Ba12Zr9Mo2O36 (Cmmm), ion: Cu, by: interstitial, directions: 1 by r2SCAN (on a learned potential's structures, which DFT didn't relax again where its forces were small, with any size correction from that potential's own relaxations) => migration energy Em of Cu_i along the easiest route 4.47 eV
BeRh2O4 (Pnma), ion: Cu, by: interstitial, directions: 1 by r2SCAN (on a learned potential's structures, which DFT didn't relax again where its forces were small, with any size correction from that potential's own relaxations) => migration energy Em of Cu_i along the easiest route 1.33 eV
CrPO4 (Pnma) by r2SCAN (on a learned potential's structures, which DFT didn't relax again where its forces were small, with any size correction from that potential's own relaxations) => migration energy Em of Cu_i along the easiest route 2.02 eV
LaFeGe2O7 (P3_221), ion: Cu, by: interstitial, directions: 1 by r2SCAN+U (on a learned potential's structures, which DFT didn't relax again where its forces were small, with any size correction from that potential's own relaxations) => migration energy Em of Cu_i along the easiest route 1.38 eV
Si24O48(O2) (P4/mmm), ion: Cu, by: interstitial, directions: 1 by r2SCAN (on a learned potential's structures, which DFT didn't relax again where its forces were small, with any size correction from that potential's own relaxations) => migration energy Em of Cu_i along the easiest route 1.62 eV
CeThO4 (Pmmn) by r2SCAN (on a learned potential's structures, which DFT didn't relax again where its forces were small, with any size correction from that potential's own relaxations) => migration energy Em of Cu_i along the easiest route 1.96 eV
X2-Sc2SiO5 (C2/c), ion: Cu, by: interstitial, directions: 1 by r2SCAN (on a learned potential's structures, which DFT didn't relax again where its forces were small, with any size correction from that potential's own relaxations) (remark: here with no correction for the supercell's size) => migration energy Em of Cu_i along the easiest route 0.45 eV
Mg9In2O12 (P-3m1) by r2SCAN (on a learned potential's structures, which DFT didn't relax again where its forces were small, with any size correction from that potential's own relaxations) => migration energy Em of Cu_i along the easiest route 1.48 eV
Mn5O8 (C2/m), ion: Cu, by: interstitial, directions: 1 by r2SCAN (on a learned potential's structures, which DFT didn't relax again where its forces were small, with any size correction from that potential's own relaxations) (remark: here with no correction for the supercell's size) => migration energy Em of Cu_i along the easiest route 0.27 eV
MgAl2O4 spinel (Fd-3m), ion: Cu, by: interstitial, directions: 1 by r2SCAN (on a learned potential's structures, which DFT didn't relax again where its forces were small, with any size correction from that potential's own relaxations) (remark: here with no correction for the supercell's size) => migration energy Em of Cu_i along the easiest route 0.18 eV
Sr2ZnTiO5 (Ima2), ion: Cu, by: interstitial, directions: 1 by r2SCAN (on a learned potential's structures, which DFT didn't relax again where its forces were small, with any size correction from that potential's own relaxations) (remark: here with no correction for the supercell's size) => migration energy Em of Cu_i along the easiest route 0.59 eV
SrBe3O4 (P-62c), ion: Cu, by: interstitial, directions: 1 by r2SCAN (on a learned potential's structures, which DFT didn't relax again where its forces were small, with any size correction from that potential's own relaxations) => migration energy Em of Cu_i along the easiest route 1.53 eV
Na3TaO4 (I-43m) by r2SCAN (on a learned potential's structures, which DFT didn't relax again where its forces were small, with any size correction from that potential's own relaxations) => migration energy Em of Cu_i along the easiest route 0.55 eV
Sm2Ge2O7 (Fd-3m), ion: Cu, by: interstitial, directions: 1 by r2SCAN (on a learned potential's structures, which DFT didn't relax again where its forces were small, with any size correction from that potential's own relaxations) => migration energy Em of Cu_i along the easiest route 1.72 eV
Ni3V2O8 (Cmce), ion: Cu, by: interstitial, directions: 1 by r2SCAN+U (on a learned potential's structures, which DFT didn't relax again where its forces were small, with any size correction from that potential's own relaxations) => migration energy Em of Cu_i along the easiest route 0.72 eV
Ba8Hf3Ta4O24 (Cmmm), ion: Cu, by: interstitial, directions: 1 by r2SCAN (on a learned potential's structures, which DFT didn't relax again where its forces were small, with any size correction from that potential's own relaxations) => migration energy Em of Cu_i along the easiest route 3.93 eV